{"compound": "h-BN", "system": "v_N–H_i center, at the measured lattice, charge -1, spin 1/2, about Cs symmetry, nucleus: H with 1 B at 1.17 Å, part of the defect, 2.28 Å from the atom with the most spin", "method": "HSE06 hybrid DFT", "smallest-magnitude principal value of the ¹H hyperfine tensor [MHz]": -0.20, "intermediate-magnitude principal value of the ¹H hyperfine tensor [MHz]": -5.04, "strongest principal component of the ¹H hyperfine interaction [MHz]": 9.18}
{"compound": "3C-SiC", "space_group": "No. 216", "system": "H_i, 3C polytype, charge 0, spin 1/2, about Cs symmetry, nucleus: H with 1 C at 1.08 Å and 1 Si at 1.66 Å, part of the defect, 1.66 Å from the atom with the most spin", "method": "HSE06 hybrid DFT", "remark": "this charge is never the stable one; the cell is far too small for this state", "smallest-magnitude principal value of the ¹H hyperfine tensor [MHz]": 2.94, "intermediate-magnitude principal value of the ¹H hyperfine tensor [MHz]": -9.76, "strongest principal component of the ¹H hyperfine interaction [MHz]": -9.76}